Simulation summary

DD-PBE0 gives one added water molecule (whole or as two hydroxyls) in amorphous In-Ga-Zn oxide (In:Ga:Zn = 1:2:1) (at a site beside a void where it rests at charge 0 as two hydroxyls, with O bonded to Ga at 1.96 Å, Ga at 1.98 Å, and O bonded to In at 2.22 Å, In at 2.27 Å, In at 2.28 Å, Fermi level at the conduction band minimum, against water vapour) (remark: a learned potential made the glass; not checked against measurements, and a related check on crystals missed; without dispersion; one site in one model) a formation energy (charge 0) of -1.52 eV.

rev-vdW-DF2 gives NH2NH adsorbed on (211)-oriented iridium after prior adsorption of 1.6 C₅H₅ groups per nm² (cell cross-section 1.82 nm^2) (remark: this method missed its lab check on clean surfaces) a formation energy (against NH3(g) and H2(g)) of 0.32 eV.

optB88-vdW//rev-vdW-DF2 gives Al(N(CH3)2)I adsorbed on Al/Cu-terminated θ-CuAl2(101) (remark: the same calculation in rev-vdW-DF2 missed its lab check) a formation energy (against Al(s), CH4(g), NH3(g), HI(g) and H2(g)) of -1.13 eV.

rev-vdW-DF2 gives Ru(PF3)2 on the mixed aluminum/ruthenium-terminated RuAl (110) surface (remark: this method missed its lab check; a pose with a barely broken bond is lower; some starts fell apart, so it may be short-lived) a formation energy (against Ru(s), HF(g), PH3(g) and H2(g)) of -4.60 eV.